First-principles data

With PBEsol on HSE06 geometries, we obtain for the Ca_Y-Zr_Y associate in cubic Y2O3 (space group Ia-3) (charge +1, spin 1/2, on the Y site with 6 O at a mean 2.28 Å and the Y site with 6 O at a mean 2.28 Å, about C1 symmetry, nucleus: Y with 6 O at 2.17 to 2.54 Å, 2.54 Å from the atom with the most spin) (remark: the isotropic part lacks core polarization) a ⁸⁹Y isotropic hyperfine coupling constant of 6.25 MHz and an anisotropic ⁸⁹Y hyperfine parameter b (A∥ = a + 2b) of -1.25 MHz.